DFT results

LAK on r²SCAN geometries predicts that Si-doped InAlP2 (P-4m2, 6.25% of In sites substituted, 6.8×10²⁰ cm⁻³) (ordered alloy, periodic array of neutral dopants, at the undoped r2SCAN lattice, no spin-orbit coupling) (remark: not checked against measurements) has a doping-induced valence band edge shift (aligned at the host cores) of -0.048 eV, an unfolded weight at the valence band edge E_v of 95 %, a Si share of the VB edge of 0.2 %, a doping-induced conduction band edge shift (aligned at the host cores) of -0.085 eV, a retained spectral weight at the conduction band minimum (CBM) of 92 % and a Si share of the CB edge of 5.2 %.